RPBE//rev-vdW-DF2 gives the reaction Ru(cymene)(chd)* → Ru(cymene)* + chd* on Ru(10-11) (chd: 1,3-cyclohexadiene, cymene: p-cymene) (remark: this method puts whole depositions too far uphill) a reaction energy (each species adsorbed separately) of -3.01 eV.

RPBE//r²SCAN+rVV10 predicts that the reaction Al(CH3)2* → AlCH3* + CH3* (decomposition of an adsorbed fragment; the group's CH3 moves to a surface Ge atom that is three or more bonds from its site, and its Al atom bonds to a surface Ge atom that is two bonds from its site) at the two atoms of one dimer (Ge-Al(CH3)2 and Ge-CH3) on otherwise unpassivated Ge(001)-(2×1) (2.56 nm² surface cell) (remark: not checked against measurements) has a reaction energy (to the product, at the best site found) of -0.43 eV.

r²SCAN+rVV10 gives the etch step (*N)2(*NH)SiF + COF2(g) → (*N)2SiF2 + *NH(COF) (COF2 breaking the Si-N back bond (to *NH)) on amorphous Si<sub>3</sub>N<sub>4</sub> with F and NH surface densities of 4.3 and 4.3 nm⁻², respectively (attack on the 1.69 Å bond of the Si with pre-reaction bonds to F (1.59 Å) and N (1.69, 1.80, 1.84 Å), in a cell of 1.16 nm²) (remark: not checked against measurements; its edge-sharing tetrahedra may be unusually reactive; one patch of a glass that a learned potential made; one site of one small amorphous model; other bonds change too; the path runs on past a lower adduct; the surface is metastable, as it has a lower form) a reaction energy (from the separated reactants to the product) of 0.67 eV.

rev-vdW-DF2 gives AlBr<sub>3</sub>* → AlBr<sub>2</sub>* + Br* over the clean Al-terminated D023-ZrAl<sub>3</sub>(110) surface (remark: this method puts whole depositions too far uphill) a reaction energy (each species adsorbed separately) of -0.12 eV.